DFT results

## CaPd2As2(100) slab in I4/mmm, d_slab = 4.4 Å
revPBE results
work function φ: 3.85 eV

## iron palladium (FePd) in R-3m, (11-20) facet, d_slab = 6.7 Å
PBEsol results
work function φ: 4.51 eV

## In4AlAs3PSb in P1
PBEsol results
calculated density: 5.222 g/cm^3
avg. NN distance r_NN: 2.530 Å
a-axis lattice constant: 6.039 Å
length of lattice vector b: 7.375 Å
lattice parameter c: 7.395 Å
mean nearest-neighbour (NN) distance of phosphorus for a coordination number of 4: 2.517 Å

## zirconium titanate (ZrTiO4) in C2/m, (100) facet, d_slab = 12.2 Å
PBE results
electron affinity χ: 3.83 eV

## Cu3Ni in Pm-3m, Mn substituting for Cu, 8.33% Mn
PBEsol results
a-axis lattice constant: 3.547 Å
average nearest-neighbor distance at the 12-coordinate dopant site: 2.512 Å
change in average atomic volume: 0.927 %

## GaAlS3 in R3c, neutral S_Al, 40-atom host supercell
PBEsol results
total spin moment per cell: 1 μB
maximum site-projected spin moment: 0.201 μB

## NaZnSb, (100) film, about 9 Å thick, with Mg for the outermost Zn
PBE results
ionisation energy: 3.44 eV

## B3 aluminum phosphide
GW (G₀W₀@PBE) results
calculated E_g: 2.24 eV
experiment: band gap 2.45 eV (300 K, indirect)